When La8MgN5 (C2/m) is calculated with r2SCAN, the d ln μ/d ln V of the magnetic moment μ is 1.74 and the bulk modulus (K) is 58.0 GPa.
We ran r2SCAN on ZrCrMn (Imma) and found that its d ln μ/d ln V of the magnetic moment μ is 1.52 and its bulk modulus (K) is 84.9 GPa.
We ran r2SCAN on Y4GaSn (C2/c) and found that its d ln μ/d ln V of the magnetic moment μ is -0.16 and its bulk modulus (K) is 45.1 GPa.
When B4 Co4 Er1 (P4<sub>2</sub>/nmc) is calculated with r2SCAN (remark: 4f moments left out), the d ln μ/d ln V of the magnetic moment μ is 2.51 and the bulk modulus (K) is 240 GPa.